Computed values

rev-vdW-DF2//r2SCAN+rVV10 predicts that the etch step (*O)2SiCl2 + HCl(g) + H2O(g) → (*O)SiCl3 + *OH + H2O(g) (HCl breaking the Si-O back bond, with H2O as the proton's relay) on hydroxylated (0001) surface of α-quartz SiO2 with 9.7 geminal Si-OH groups per nm² (1.44 nm² cell) (remark: not checked against measurements; a proton is already shared or passed in the adsorbed state) has a co-adsorption energy of the two reactant molecules (negative if bound) of -0.95 eV.